When a neutral N atom on Si's site in clean Si(001)-2×1, strained by +1.5% in its plane (2.44 nm² cell) is calculated with r2SCAN+rVV10 (remark: this method missed its lab check; includes a rearrangement of the surface), the segregation energy from the ninth to the top atomic layer, negative if favourable is -2.49 eV, the segregation energy to the 3rd atomic layer from the 9th, between the dimer rows (negative = energetically favored) is 0.15 eV, the segregation energy to the 3rd atomic layer from the 9th, under a dimer row (negative = energetically favored) is -1.43 eV, the segregation energy from the ninth to the fourth atomic layer (between the dimer rows), negative if favourable is 0.10 eV, the layer-9-to-layer-4 segregation energy, beneath-dimer-row position, negative values favour segregation is -1.79 eV and the E(layer 6) − E(layer 9) is 0.06 eV.